Computed values

r2SCAN meta-GGA run on MgMnSi [P4/nmm, tetragonal] finished: strain at the best match to Fe(001) that keeps its symmetry = 2.6 %, smallest cell that fits Fe(001) within 2% = 140 Å², strain at the best simple match to Fe(001) that keeps its symmetry = 2.6 %, strain at the best simple match to Fe(001) = 2.6 %
r2SCAN meta-GGA run on T′-phase La2CuO4 finished: strain at the best match to Fe(001) that keeps its symmetry = 1.6 %, smallest cell that fits Fe(001) within 2% = 16 Å², strain at the best simple match to Fe(001) that keeps its symmetry = 1.6 %, strain at the best simple match to Fe(001) = 1.6 %
r2SCAN meta-GGA run on Ba2CuTeO6 [I4/mmm, tetragonal] finished: strain at the best match to Fe(001) that keeps its symmetry = 2.6 %, smallest cell that fits Fe(001) within 2% = 205 Å², strain at the best simple match to Fe(001) that keeps its symmetry = 2.6 %, strain at the best simple match to Fe(001) = 2.6 %
r2SCAN+U run on manganosite (MnO) finished: strain at the best match to Fe(001) that keeps its symmetry = 8.7 %